DFT results

gaseous SbMe2, name: dimethylantimony
functional: r2SCAN-D4//ωB97X-D3(BJ)
remark: not checked against measurements
IP_vert: 7.66 eV
first adiabatic ionization energy: 7.61 eV
electron affinity (vertical): 0.66 eV
adiabatic electron affinity (EA_a): 0.76 eV
vertical photodetachment energy of the anion: 0.75 eV

gaseous B(O)Me, name: methyloxoboron
functional: B2GP-PLYP-D3(BJ)//ωB97X-D3(BJ)
remark: not checked against measurements
IP_vert: 12.65 eV
first adiabatic ionization energy: 12.13 eV

gaseous InMeI2, name: diiodo(methyl)indium
functional: ωB97M-V//ωB97X-D3(BJ)
remark: not checked against measurements
IP_vert: 9.24 eV
first adiabatic ionization energy: 8.84 eV
adiabatic electron affinity (EA_a): 1.76 eV

gaseous Mo(NtBu)Me, name: (tert-butylimido)(methyl)molybdenum
functional: r2SCAN-D4//ωB97X-D3(BJ)
remark: not checked against measurements
IP_vert: 7.26 eV
first adiabatic ionization energy: 6.29 eV
electron affinity (vertical): 0.55 eV
adiabatic electron affinity (EA_a): 0.60 eV
vertical photodetachment energy of the anion: 0.59 eV

gaseous InMe(NH2), name: amido(methyl)indium
functional: ωB97M-V//ωB97X-D3(BJ)
remark: not checked against measurements
IP_vert: 7.32 eV
first adiabatic ionization energy: 6.20 eV
electron affinity (vertical): 1.03 eV

gaseous Si(vinyl)F, name: fluoro(vinyl)silicon
functional: PBE0-D3(BJ)//ωB97X-D3(BJ)
remark: not checked against measurements
IP_vert: 8.93 eV
first adiabatic ionization energy: 8.57 eV
electron affinity (vertical): 0.62 eV
adiabatic electron affinity (EA_a): 0.89 eV
vertical photodetachment energy of the anion: 1.01 eV

gaseous GeH2(NCMe), name: (acetonitrile)dihydridogermanium
functional: ωB97M-V//ωB97X-D3(BJ)
remark: not checked against measurements
IP_vert: 7.68 eV
first adiabatic ionization energy: 7.10 eV
adiabatic electron affinity (anion is a weakly bound complex of fragments): 0.86 eV
vertical detachment energy (VDE) of the anion as a loosely bound fragment complex: 1.49 eV

gaseous TiH(NHMe)3, name: hydridotris(methylamido)titanium
functional: r2SCAN-D4//ωB97X-D3(BJ)
remark: not checked against measurements
IP_vert: 8.02 eV
IE_ad (rearranged cation structure): 6.44 eV
adiabatic electron affinity (EA_a): 0.09 eV
vertical photodetachment energy of the anion: 0.59 eV

gaseous SiH3(SMe), name: (methanethiolato)silane
functional: PBE0-D3(BJ)//ωB97X-D3(BJ)
remark: not checked against measurements
IP_vert: 9.09 eV
first adiabatic ionization energy: 8.82 eV

gaseous V(NEtMe)3, name: tris(ethylmethylamido)vanadium
functional: PBE0-D3(BJ)//ωB97X-D3(BJ)
remark: not checked against measurements
IP_vert: 6.34 eV
IE_ad (rearranged cation structure): 5.66 eV
adiabatic electron affinity (EA_a): 0.65 eV
vertical photodetachment energy of the anion: 1.14 eV

gaseous SeH(vinyl), name: hydrido(vinyl)selenium
functional: B2GP-PLYP-D3(BJ)//ωB97X-D3(BJ)
remark: not checked against measurements
IP_vert: 8.60 eV
first adiabatic ionization energy: 8.52 eV

gaseous TaF, name: tantalum monofluoride
functional: B2GP-PLYP-D3(BJ)//ωB97X-D3(BJ)
remark: not checked against measurements; includes a large, rough spin-orbit shift; spin-contaminated
IP_vert: 7.62 eV
first adiabatic ionization energy: 7.58 eV
electron affinity (vertical): 0.47 eV
adiabatic electron affinity (EA_a): 0.55 eV
vertical photodetachment energy of the anion: 0.66 eV

gaseous SnCl4(NHMe2), name: tetrachloro(dimethylamine)tin
functional: r2SCAN-D4//ωB97X-D3(BJ)
remark: not checked against measurements
IP_vert: 9.99 eV
adiabatic ionization potential (cation consists of loosely bound fragments): 8.39 eV
electron affinity (vertical): 0.87 eV
adiabatic electron affinity (EA_a): 2.22 eV
vertical photodetachment energy of the anion: 3.05 eV

gaseous SiMe2F, name: fluorodimethylsilicon
functional: PBE0-D3(BJ)//ωB97X-D3(BJ)
remark: not checked against measurements
IP_vert: 8.00 eV
first adiabatic ionization energy: 6.80 eV
electron affinity (vertical): 0.42 eV
vertical photodetachment energy of the anion: 1.58 eV

gaseous SiH(NHtBu)2, name: bis(tert-butylamido)hydridosilicon
functional: r2SCAN-D4//ωB97X-D3(BJ)
remark: not checked against measurements
IP_vert: 6.59 eV
first adiabatic ionization energy: 5.29 eV
electron affinity (vertical): 0.10 eV
adiabatic electron affinity (EA_a): 0.86 eV
vertical photodetachment energy of the anion: 1.46 eV

gaseous SbH2(NCO), name: dihydrido(isocyanato)antimony
functional: r2SCAN-D4//ωB97X-D3(BJ)
remark: not checked against measurements
IP_vert: 9.57 eV
first adiabatic ionization energy: 9.30 eV
adiabatic electron affinity (EA_a): 0.91 eV
vertical photodetachment energy of the anion: 2.15 eV

gaseous C6H6, name: benzene
functional: ωB97M-V//ωB97X-D3(BJ)
IP_vert: 9.31 eV
first adiabatic ionization energy: 9.08 eV

gaseous SeO2(OH)2, name: dihydroxodioxoselenium
functional: r2SCAN-D4//ωB97X-D3(BJ)
remark: not checked against measurements
IP_vert: 11.65 eV
first adiabatic ionization energy: 11.04 eV
electron affinity (vertical): 0.23 eV
adiabatic electron affinity (EA_a): 1.97 eV
vertical photodetachment energy of the anion: 3.59 eV

gaseous Si2, name: disilicon
functional: r2SCAN-D4//ωB97X-D3(BJ)
remark: not checked against measurements
IP_vert: 7.85 eV
electron affinity (vertical): 2.10 eV
vertical photodetachment energy of the anion: 2.19 eV

gaseous RuF(NH2), name: amidofluororuthenium
functional: ωB97M-V//ωB97X-D3(BJ)
remark: not checked against measurements; spin-contaminated
IP_vert: 8.87 eV

gaseous WClBr, name: bromochlorotungsten
functional: ωB97M-V//ωB97X-D3(BJ)
remark: not checked against measurements; a ground state's spin is unsure
IP_vert: 8.23 eV
first adiabatic ionization energy: 7.99 eV
electron affinity (vertical): 1.93 eV

gaseous AsH(vinyl), name: hydrido(vinyl)arsenic
functional: B2GP-PLYP-D3(BJ)//ωB97X-D3(BJ)
remark: not checked against measurements
IP_vert: 8.07 eV
first adiabatic ionization energy: 8.04 eV
electron affinity (vertical): 1.13 eV
adiabatic electron affinity (EA_a): 1.22 eV
vertical photodetachment energy of the anion: 1.23 eV

gaseous IrHF, name: fluorohydridoiridium
functional: PBE0-D3(BJ)//ωB97X-D3(BJ)
remark: not checked against measurements; a ground state's spin is unsure
IP_vert: 9.50 eV
first adiabatic ionization energy: 9.34 eV
adiabatic electron affinity (EA_a): 2.51 eV

gaseous IrBr3, name: iridium tribromide
functional: B2GP-PLYP-D3(BJ)//ωB97X-D3(BJ)
remark: not checked against measurements
IP_vert: 8.98 eV
electron affinity (vertical): 3.13 eV